According to DFT-r2SCAN, Hf4Mn2In5 in Pbam has a volume per atom of 20.4 Å3/atom.

According to DFT-r2SCAN, anti-ThCr2Si2-type Gd2BiO2 has a particle elongation (Gibbs–Wulff construction) of 1, a flatness of the equilibrium crystal habit of 1, a percentage area of the main crystallographic form in the equilibrium habit of 50 %, a weighted surface energy γ̄ (Wulff shape) of 0.833 J m-2, a ΔEf (5 nm particle) of -2.720 eV atom⁻¹ and a sphericity of the equilibrium crystal shape of 0.90.

According to DFT-r2SCAN, Ta6MnAl6 in R-3m has a compression modulus of 173 GPa.

According to DFT-r2SCAN, Ni5(PO4)4 in P-1, triclinic has a calculated smallest valence-to-conduction band separation at the same k-point of 0.31 eV.

At the r2SCAN+rVV10 level, Mg2In2Te5 in C2, monoclinic shows a total magnetic moment per atom of 0.00 μB/atom.

According to G0W0@r2SCAN, CdAlSbTe in Pmn21, orthorhombic (against: water) has a calculated fundamental band gap from G₀W₀ of 1.93 eV.

According to DFT (LDA), Ta2Ge in Pnma, orthorhombic has a compression modulus of 222 GPa.

According to RPBE, a (111)-oriented Pd2AuHg surface in Fm-3m, cubic has a surface formation energy of 0.81 J m-2.

According to DFT-r2SCAN, Sr2Ag3In in Cm, monoclinic has a compression modulus of 44 GPa.

According to r2SCANh, defect chalcopyrite manganese gallium sulfide has an E_f of -0.98 eV atom⁻¹.

According to DFT-r2SCAN, a (31-1)-oriented Sr2RuTaO6 surface in C2/m, monoclinic has a surface formation energy of 1.42 J m-2.

According to DFT-r2SCAN, a (201)-oriented La4GeTe3 surface in Cmmm, orthorhombic (remark: on (201), next to Ge and La) has a r2SCAN activation energy for N2 dissociation from the gas phase of 0.69 eV and a r2SCAN energy of N2 fragments coadsorbed on neighboring sites of -1.50 eV.

At the DFT-HSE06 level, ordered Hg0.5Cd0.5Se in I-42d, tetragonal shows a calculated Eg of 0.67 eV.

Measurements on PdPS (Pbcn) find an optical gap of 1.38 eV (single crystal, 298 K, optical transmission). According to DFT-HSE06, palladium phosphide sulfide in Pbcn, orthorhombic has a calculated Eg of 1.81 eV.

At the the study of adsorption in BEEF-vdW (on RPBE's structures) level, a (111)-oriented Pd5Se8 surface in F-43m, cubic shows a standard deviation of the oxygen adsorption energy over the BEEF-vdW ensemble of 0.08 eV, a Bayesian error estimate for the CO adsorption energy (BEEF-vdW) of 0.11 eV and a BEEF-vdW error estimate for the adsorption energy of O relative to that of CO of 0.08 eV.

At the DFT-r2SCAN level, Ta3C in R-3m, rhombohedral shows an E_f of -0.42 eV atom⁻¹.

According to HSE06 (on a learned potential's structures, which DFT didn't relax again where its forces were small, with any size correction from that potential's own relaxations, and in HSE06's lattice), orthorhombic CaZrO3 in Pnma has a lowest barrier to long-range interstitial Cu migration with the HSE06 hybrid functional of 0.454 eV.

At the DFT-r2SCAN level, the (10-1) surface of Ce3GeTe2 in C2/m shows a ΔE_ads of undissociated NH3 at the r²SCAN level of -0.98 eV.

According to DFT-r2SCAN, a (100)-oriented NbBe4 surface in I4/mmm, tetragonal has a surface formation energy of 3.09 J m-2.

At the DFT-r2SCAN level, CuAsO4 in C2/c, monoclinic shows a compression modulus of 34 GPa.

At the DFT-r2SCAN level, potassium lutetium double tungstate in C2/c, monoclinic shows a crystallographic density Dx of 7.62 g/cm³, a formation energy with respect to competing phases of -43 meV per atom and a cohesive energy of the solid of 6.39 eV atom⁻¹.

At the r2SCAN+rVV10 level, V_Cu^0 in CuHgInTe3 in Cm, monoclinic shows a change in total supercell magnetisation on introducing a vacancy of 0.00 μB.

According to DFT-r2SCAN, the (101) surface of DyRhSi in Pnma has a surface formation energy of 1.27 J m-2.

According to DFT-r2SCAN, MgCoNi in Amm2, orthorhombic has a particle elongation (Gibbs–Wulff construction) of 1.05, a flatness of the equilibrium crystal habit of 1.02, a weighted surface energy γ̄ (Wulff shape) of 1.72 J m-2, a ΔEf (5 nm particle) of 0.105 eV atom⁻¹ and a sphericity of the equilibrium crystal shape of 0.96.

At the DFT-HSE06 level, tolovkite (IrSbS) in P213 shows a hole Fermi surface complexity factor (HSE06) of 5.8, a minimum effective mass of holes over all directions at the HSE06 level of 0.45 mₑ, a HSE06 hole effective mass along the heaviest direction of 0.45 mₑ, a HSE06 minimum direct VB1–VB2 splitting near the VBM of 0.19 eV, an assured hole Fermi surface complexity factor (HSE06) of 5.8 and an assured HSE06 hole DOS effective mass of 1.44 mₑ.

At the G0W0@r2SCAN (with r2SCAN's spin-orbit coupling added) level, Hg5Ga2Se8 in I-4m2, tetragonal shows a calculated G0W0+SOC direct band gap of 0.85 eV and a calculated G0W0+SOC direct–fundamental gap difference of 0.00 eV.

According to DFT-r2SCAN, Be2GeSiP4 in I-4, tetragonal has a total magnetic moment per atom of 0.00 μB/atom.

At the DFT-r2SCAN level, Ba2Ge2Se5 in Pnma, orthorhombic shows a total magnetic moment per atom of 0.00 μB/atom.

At the DFT-r2SCAN level, Nb4Ru in R-3m, rhombohedral shows a volume per atom of 17.0 Å3/atom.

At the DFT-r2SCAN level, a (001)-oriented BiSc2O2 surface in I4/mmm, tetragonal (remark: on (001), next to Bi and Sc) shows a ΔE‡_diss(H2*, r²SCAN) of 0.69 eV, a r2SCAN activation energy for H2 dissociation from the gas phase of 0.594 eV and a r2SCAN saddle-point energy for H2 dissociation of 0.59 eV.

At the DFT-r2SCAN level, a (411)-oriented PrAgAs2 surface in Pnma, orthorhombic shows an Ead of O using r²SCAN of -0.107 eV, an E_ads of OOH (r2SCAN) of 2.63 eV and an E_ads(O) − E_ads(OOH) (r²SCAN) of -2.74 eV.

According to DFT-r2SCAN, Sc5GeSe5 in C2/m, monoclinic has a volume per atom of 22.1 Å3/atom.